DFT results

We ran PET-MAD-S 1.6 (machine-learned potential) on a neutral vacancy on the sulfur sublattice (V_S) (site 2 of 2) in Zn₇S₄Se₃ (R3, #146) (28-atom simulation cell, with respect to the elemental phases) and found that its formation energy is 4.06 eV.
When a neutral vacancy on the molybdenum sublattice (v_Mo) (next to 8 Mo) in VMo₈ (I4/mmm, #139) (27-atom host supercell, Mo-rich regime) is calculated with r²SCAN+SOC (remark: doubtful: it includes the strain energy of another functional's geometry), the formation energy is 3.35 eV.
We ran r2SCAN on a neutral Te vacancy in SrTe2 (I4/mcm) (48-atom cell, Te-rich) and found that its formation energy is 0.99 eV.
When a neutral interstitial lithium atom (Liᵢ) in AcScTeO₆ (P312, #149) (27-atom simulation cell, with respect to the elemental phases) is calculated with LAK (remark: doubtful: it includes the strain energy of another functional's geometry), the formation energy is -0.30 eV.
When a neutral iron antisite on the manganese site (Fe_Mn) in MnFeB₂ (Amm2, #38) (24-atom simulation cell, with respect to the elemental phases) is calculated with r2SCAN, the formation energy is 0.51 eV.
When a neutral interstitial hydrogen atom (Hᵢ) in BaGa₃Al₄ (P4/mmm, #123) (32-atom simulation cell, with respect to the elemental phases) is calculated with HSE06 (remark: doubtful: it includes the strain energy of another functional's geometry), the formation energy is 0.62 eV.
When neutral interstitial oxygen (Oᵢ) in SrBi₂SnO₆ (R3, #146) (30-atom simulation cell, with respect to the elemental phases) is calculated with PBEsol, the formation energy is 0.61 eV.
We ran HSE06 on a neutral vacancy on the indium sublattice (V_In) (site 2 of 2) in In₃Ga₂N₅ (Imm2, #44) (30-atom simulation cell, with respect to the elemental phases) and found that its formation energy is 6.00 eV.
We ran HSE06 on a neutral vacancy on the scandium sublattice (V_Sc) in MgSc₂Pd₃ (P4/mmm, #123) (24-atom simulation cell, with respect to the elemental phases) (remark: doubtful: it includes the strain energy of another functional's geometry) and found that its formation energy is 2.79 eV.
We ran PBEsol on a neutral zirconium antisite on the antimony site (Zr_Sb) in Sc₃ZrSb₂ (P-4m2, #115) (24-atom simulation cell, with respect to the elemental phases) and found that its formation energy is 3.85 eV.
When a neutral tellurium antisite on the titanium site (Te_Ti) in TiMoS₂Te₂ (P-6m2, #187) (24-atom simulation cell, with respect to the elemental phases) is calculated with r²SCAN+D3(BJ), the formation energy is 4.91 eV.
We ran SevenNet-l3i5 (machine-learned potential) on a neutral Pd vacancy in SrPdMnGe2 (I-4m2) (25-atom cell, from the pure elements) and found that its formation energy is 1.57 eV.